{"compound": "ordered TiSi0.5Ge0.5", "space_group": "Pmma, #51", "system": "(100)-plane biaxial strain: +1.5%", "method": "LDA", "near-Fermi-level density of states (DOS, window half-width ≈ 0.2 eV) [states/eV per atom]": 0.433, "energy difference ΔE with respect to the unstrained lattice [meV per atom]": 2.353, "mean biaxial stress (tension positive) [GPa]": 1.771}
{"compound": "MnCoPdNi", "space_group": "Pmmm, #47", "system": "(100)-plane biaxial strain: -2%", "method": "r2SCAN", "near-Fermi-level density of states (DOS, window half-width ≈ 0.2 eV) [states/eV per atom]": 0.509, "mean magnitude of the group velocity on the Fermi surface [10⁵ m/s]": 4.818, "spin polarization around the Fermi energy [%]": -44.95, "highest spin moment of any atom [μB]": 3.753}